At the r2SCAN level, NiAuAl<sub>4</sub> (space group P4/mmm, No. 123) shows an electric field gradient V<sub>zz</sub> at Al of -1.40 ×10²¹ V/m², a (V<sub>xx</sub> − V<sub>yy</sub>)/V<sub>zz</sub> at the Al site of 0.91, an Al quadrupolar coupling constant C<sub>Q</sub> (absolute value) of 4.95 MHz and a highest Al NQR frequency of 1.33 MHz. At the r²SCAN+rVV10 level, K<sub>2</sub>Pb<sub>3</sub>Cl<sub>8</sub> (space group C2/m, No. 12) shows an electric field gradient V<sub>zz</sub> at K of -0.61 ×10²¹ V/m², a (V<sub>xx</sub> − V<sub>yy</sub>)/V<sub>zz</sub> at the K site of 0.44, a K quadrupolar coupling constant C<sub>Q</sub> (absolute value) of 0.892 MHz and a highest K NQR frequency of 0.460 MHz. According to r2SCAN, YNi2Cu10 (space group Fmmm) has an electric field gradient V<sub>zz</sub> at Y of -1.45 ×10²¹ V/m², a (V<sub>xx</sub> − V<sub>yy</sub>)/V<sub>zz</sub> at the Y site of 0.19, an electric field gradient V<sub>zz</sub> at Ni of -2.65 ×10²¹ V/m², a (V<sub>xx</sub> − V<sub>yy</sub>)/V<sub>zz</sub> at the Ni site of 0.94, a Ni quadrupolar coupling constant C<sub>Q</sub> (absolute value) of 10.4 MHz and a highest Ni NQR frequency of 5.90 MHz. At the r2SCAN level, NaLiCe<sub>2</sub>S<sub>4</sub> (space group Imma, No. 74) shows an electric field gradient V<sub>zz</sub> at Na of 0.043 ×10²¹ V/m², a (V<sub>xx</sub> − V<sub>yy</sub>)/V<sub>zz</sub> at the Na site of 0.54, a Na quadrupolar coupling constant C<sub>Q</sub> (absolute value) of 0.108 MHz, a highest Na NQR frequency of 0.057 MHz, an electric field gradient V<sub>zz</sub> at Li of -0.005 ×10²¹ V/m² and a (V<sub>xx</sub> − V<sub>yy</sub>)/V<sub>zz</sub> at the Li site of 0.33. According to r²SCAN+rVV10, K<sub>2</sub>AgPSe<sub>4</sub> (space group Fddd, No. 70) has an electric field gradient V<sub>zz</sub> at P of 0.111 ×10²¹ V/m², a (V<sub>xx</sub> − V<sub>yy</sub>)/V<sub>zz</sub> at the P site of 0.18, an electric field gradient V<sub>zz</sub> at Se of 45.8 ×10²¹ V/m² and a (V<sub>xx</sub> − V<sub>yy</sub>)/V<sub>zz</sub> at the Se site of 0.32. At the r2SCAN level, TiVMoCo (space group P4mm, No. 99) shows an electric field gradient V<sub>zz</sub> at Co of -4.12 ×10²¹ V/m², a (V<sub>xx</sub> − V<sub>yy</sub>)/V<sub>zz</sub> at the Co site of 0.00, a Co quadrupolar coupling constant C<sub>Q</sub> (absolute value) of 41.9 MHz and a highest Co NQR frequency of 8.97 MHz. According to r2SCAN, Ti<sub>4</sub>CrRh<sub>3</sub> (space group P4/mmm, No. 123) has an electric field gradient V<sub>zz</sub> at Cr of 4.07 ×10²¹ V/m², a (V<sub>xx</sub> − V<sub>yy</sub>)/V<sub>zz</sub> at the Cr site of 0.00, a Cr quadrupolar coupling constant C<sub>Q</sub> (absolute value) of 14.8 MHz and a highest Cr NQR frequency of 7.38 MHz. At the r²SCAN+U level, Ba<sub>2</sub>CrTaO<sub>6</sub> (space group Fm-3m, No. 225) shows an electric field gradient V<sub>zz</sub> at Ba of -0.01 ×10²¹ V/m², a (V<sub>xx</sub> − V<sub>yy</sub>)/V<sub>zz</sub> at the Ba site of 0.00, a Ba quadrupolar coupling constant C<sub>Q</sub> (absolute value) of 0.059 MHz, a highest Ba NQR frequency of 0.029 MHz, an electric field gradient V<sub>zz</sub> at Cr of 0.029 ×10²¹ V/m² and a (V<sub>xx</sub> − V<sub>yy</sub>)/V<sub>zz</sub> at the Cr site of 0.00. According to r2SCAN, Y4AgO7 (space group C2/m) has an electric field gradient V<sub>zz</sub> at Ag of 18.6 ×10²¹ V/m² and a (V<sub>xx</sub> − V<sub>yy</sub>)/V<sub>zz</sub> at the Ag site of 0.12. At the r2SCAN level, TbNiGa2 (space group Cmcm) shows an electric field gradient V<sub>zz</sub> at Ni of 3.35 ×10²¹ V/m², a (V<sub>xx</sub> − V<sub>yy</sub>)/V<sub>zz</sub> at the Ni site of 0.63, a Ni quadrupolar coupling constant C<sub>Q</sub> (absolute value) of 13.1 MHz, a highest Ni NQR frequency of 6.97 MHz, an electric field gradient V<sub>zz</sub> at Ga of 6.63 ×10²¹ V/m² and a (V<sub>xx</sub> − V<sub>yy</sub>)/V<sub>zz</sub> at the Ga site of 0.09. At the r²SCAN+rVV10 level, Rb<sub>2</sub>NaTaS<sub>4</sub> (space group P-1, No. 2) shows an electric field gradient V<sub>zz</sub> at Na of -0.39 ×10²¹ V/m², a (V<sub>xx</sub> − V<sub>yy</sub>)/V<sub>zz</sub> at the Na site of 0.75, a Na quadrupolar coupling constant C<sub>Q</sub> (absolute value) of 0.976 MHz, a highest Na NQR frequency of 0.532 MHz, an electric field gradient V<sub>zz</sub> at Ta of 6.29 ×10²¹ V/m² and a (V<sub>xx</sub> − V<sub>yy</sub>)/V<sub>zz</sub> at the Ta site of 0.64. At the r2SCAN level, strontium tantalum oxynitride (space group Pmn2<sub>1</sub>, No. 31) shows an electric field gradient V<sub>zz</sub> at Ta of 11.9 ×10²¹ V/m², a (V<sub>xx</sub> − V<sub>yy</sub>)/V<sub>zz</sub> at the Ta site of 0.90, a Ta quadrupolar coupling constant C<sub>Q</sub> (absolute value) of 914 MHz, a highest Ta NQR frequency of 179 MHz, an electric field gradient V<sub>zz</sub> at N of -3.00 ×10²¹ V/m² and a (V<sub>xx</sub> − V<sub>yy</sub>)/V<sub>zz</sub> at the N site of 0.37. At the r2SCAN level, EuMgGe (space group Pnma) shows an electric field gradient V<sub>zz</sub> at Eu of 6.81 ×10²¹ V/m², a (V<sub>xx</sub> − V<sub>yy</sub>)/V<sub>zz</sub> at the Eu site of 0.25, a Eu quadrupolar coupling constant C<sub>Q</sub> (absolute value) of 149 MHz, a highest Eu NQR frequency of 44.0 MHz, an electric field gradient V<sub>zz</sub> at Mg of 0.62 ×10²¹ V/m² and a (V<sub>xx</sub> − V<sub>yy</sub>)/V<sub>zz</sub> at the Mg site of 0.36. According to r²SCAN+rVV10, magnesium tetrafluoroborate (space group C2/m, No. 12) has an electric field gradient V<sub>zz</sub> at Mg of 1.59 ×10²¹ V/m², a (V<sub>xx</sub> − V<sub>yy</sub>)/V<sub>zz</sub> at the Mg site of 0.50, a Mg quadrupolar coupling constant C<sub>Q</sub> (absolute value) of 7.67 MHz, a highest Mg NQR frequency of 2.20 MHz, an electric field gradient V<sub>zz</sub> at B of -0.80 ×10²¹ V/m² and a (V<sub>xx</sub> − V<sub>yy</sub>)/V<sub>zz</sub> at the B site of 0.07. At the r²SCAN+U+rVV10 level, KTl<sub>2</sub>TiBr<sub>6</sub> (space group P-1, No. 2) shows an electric field gradient V<sub>zz</sub> at Ti of 8.42 ×10²¹ V/m², a (V<sub>xx</sub> − V<sub>yy</sub>)/V<sub>zz</sub> at the Ti site of 0.18, a Ti quadrupolar coupling constant C<sub>Q</sub> (absolute value) of 50.3 MHz and a highest Ti NQR frequency of 10.7 MHz. According to r2SCAN, PbFCl-type lanthanum fluoride selenide has an electric field gradient V<sub>zz</sub> at La of 3.87 ×10²¹ V/m², a (V<sub>xx</sub> − V<sub>yy</sub>)/V<sub>zz</sub> at the La site of 0.00, a La quadrupolar coupling constant C<sub>Q</sub> (absolute value) of 19.3 MHz, a highest La NQR frequency of 4.13 MHz, an electric field gradient V<sub>zz</sub> at Se of -4.12 ×10²¹ V/m² and a (V<sub>xx</sub> − V<sub>yy</sub>)/V<sub>zz</sub> at the Se site of 0.00.